According to r2SCAN on r2SCAN+rVV10 geometries, a surface F atom (bonded to 3 Zn; 1.2 Å below the adsorbate-free surface's top heavy atom; one of 2 alike) beside reacted HBr (split into Br (on Zn) and H (on O)) on fluorinated ZnO(10-10) (wurtzite) with F at 11.9 per nm² (adsorbed at a surface density of 0.75 × 10¹⁴ per cm²) (remark: the surface is metastable, as it has a lower form; other products may be lower) has an initial-state Bader charge of F (no core hole) of -0.76 e, a Bader charge of F with the core hole (hole charge included) of -0.05 e and a spread of the F 1s initial-state shifts across like atoms (highest minus lowest) of 0.32 eV.

According to r2SCAN on r2SCAN+rVV10 geometries, a surface F atom (bonded to Si, and to Al of the adsorbate; 0.1 Å above the adsorbate-free surface's top heavy atom) beside intact adsorbed AlMe2Cl on silicon (100) surface in the 2×1 reconstruction with one fluorine atom bonded to each dimer atom (adsorbed at a surface density of 0.85 × 10¹⁴ per cm²) (remark: at best metastable, as a reacted form is lower) has an initial-state Bader charge of F (no core hole) of -0.91 e and a Bader charge of F with the core hole (hole charge included) of -0.12 e.

According to r2SCAN on r2SCAN+rVV10 geometries, an F atom (bonded to Cl) of intact adsorbed ClF3 on anatase TiO2(001) hydroxylated to 4.7 terminal OH groups/nm² (adsorbed at a surface density of 0.78 × 10¹⁴ per cm²) (remark: the real surface's full reconstruction is left out; partly dissociated, with a bond stretched by over 18%; less sure, as electrons probably drifted into a level that the hole pulls down) has a Bader charge of F with the core hole (hole charge included) of 0.06 e and a number of electrons gained by the adsorbate on core-hole formation from Bader analysis, which overestimates the charge transfer of 0.42.

According to r2SCAN on r2SCAN+rVV10 geometries, an F atom (bonded to Xe, and to Zr of the surface) of intact adsorbed XeF2 on hydroxylated m-ZrO2(-111) slab with 4.5 bridge-bonded OH per nm² of surface (adsorbed at a surface density of 0.75 × 10¹⁴ per cm²) (remark: at best metastable, as a reacted form is lower) has an initial-state Bader charge of F (no core hole) of -0.65 e.

At the r2SCAN on r2SCAN+rVV10 geometries level, an F atom (bonded to Si, and to Hf of the surface; F-Si 1.68 Å, F-surface Hf 2.32 Å) of intact adsorbed SiF4 on clean monoclinic HfO2(-111) slab (adsorbed at a surface density of 0.76 × 10¹⁴ per cm²) (remark: at best metastable, as a reacted form is lower) shows an initial-state Bader charge of F (no core hole) of -0.84 e, a Bader charge of F with the core hole (hole charge included) of -0.04 e and a number of electrons gained by the adsorbate on core-hole formation from Bader analysis, which overestimates the charge transfer of 0.16.

At the r2SCAN on r2SCAN+rVV10 geometries level, an F atom (in F5W; bonded to W; F-W 1.88 Å) of the adsorbed product of the step S-H* + WF6 → S-WF5* + HF on zinc-blende ZnS(110), with one H2S for each top Zn, a third of them split into SH and H (coverage 0.82 per nm²) (remark: the surface is metastable, as it has a lower form; the product may have lower forms; less sure, as electrons probably drifted into a level that the hole pulls down) shows a Bader charge of F with the core hole (hole charge included) of 0.05 e and a number of electrons gained by the adsorbate on core-hole formation from Bader analysis, which overestimates the charge transfer of 0.53.

According to r2SCAN, F migration by the interstitial mechanism in Zr (space group P63/mmc) (at the highest saddle for diffusion in three dimensions, F next to 4 Zr) has a partial charge on fluorine from Bader analysis of -0.90 e and a F Bader volume of 10.2 Å3.

At the r2SCAN on r2SCAN+rVV10 geometries level, an F atom (in F3S, which has no bond to the surface; bonded to S; F-S 1.53 Å) of reacted SF6 (split into F3S (with no bond to the surface), 2 × F (on In) and F (on P)) on bare InP(110) (coverage 0.68 per nm²) (remark: other products may be lower; less sure, as electrons probably drifted into a level that the hole pulls down; a charge-transfer final state, so the main line may lie higher) shows a Bader charge of F with the core hole (hole charge included) of 0.02 e and a number of electrons gained by the adsorbate on core-hole formation from Bader analysis, which overestimates the charge transfer of 0.42.

According to r2SCAN on r2SCAN+rVV10 geometries, an F atom (in F5W; bonded to W, and to Ga of the surface; F-W 2.28 Å, F-surface Ga 1.84 Å) of reacted WF6 (split into F5W (on Ga and O) and F (on Ga)) on bare β-Ga2O3(010) (coverage 0.73 per nm²) (remark: the surface is metastable, as it has a lower form; other products may be lower) has an initial-state Bader charge of F (no core hole) of -0.70 e, a Bader charge of F with the core hole (hole charge included) of 0.00 e and a number of electrons gained by the adsorbate on core-hole formation from Bader analysis, which overestimates the charge transfer of 0.29.

At the r2SCAN on r2SCAN+rVV10 geometries level, an F atom (in F5Mo; bonded to Mo; one of 2 alike) of reacted MoF6 (split into F5MoO (with O from the slab, on In) and F (on In)) on bare bixbyite In2O3(111) (coverage 0.56 per nm²) (remark: other products may be lower) shows an initial-state Bader charge of F (no core hole) of -0.55 e and a spread of the F 1s initial-state shifts across like atoms (highest minus lowest) of 0.05 eV.

At the r2SCAN on r2SCAN+rVV10 geometries level, an F atom (in F5W; bonded to W; F-W 1.85 Å; one of 4 alike) of the adsorbed product of the step O-H* + WF6 → O-WF5* + HF on GaAs(110) fully covered with Ga-OH and As-H groups (one OH per top Ga, one H per top As) (adsorbed at a surface density of 0.74 × 10¹⁴ per cm²) (remark: the surface is metastable, as it has a lower form; the product may have lower forms) shows an initial-state Bader charge of F (no core hole) of -0.61 e and a spread of the F 1s initial-state shifts across like atoms (highest minus lowest) of 0.19 eV.

At the r2SCAN on r2SCAN+rVV10 geometries level, an F atom (in F5W; bonded to W; F-W 1.83 Å; one of 2 alike) of the adsorbed product of the step WF6 → WF5* + F* on bare (111)-oriented iridium surface (adsorbed at a surface density of 0.98 × 10¹⁴ per cm²) (remark: the product may have lower forms) shows an initial-state Bader charge of F (no core hole) of -0.58 e, a Bader charge of F with the core hole (hole charge included) of 0.03 e and a number of electrons gained by the adsorbate on core-hole formation from Bader analysis, which overestimates the charge transfer of 0.73.

According to r2SCAN on r2SCAN+rVV10 geometries, a surface F atom (bonded to Al; level with the adsorbate-free surface's top heavy atom; one of 5 alike) beside intact adsorbed WF6 on AlN (0001) face with adsorbed fluorine (F/top-layer Al atomic ratio = 0.75) (adsorbed at a surface density of 1.00 × 10¹⁴ per cm²) (remark: the slab has an unscreened polarization field; a bond of the surface opens) has an initial-state Bader charge of F (no core hole) of -0.85 e, a Bader charge of F with the core hole (hole charge included) of 0.00 e and a spread of the F 1s initial-state shifts across like atoms (highest minus lowest) of 0.39 eV.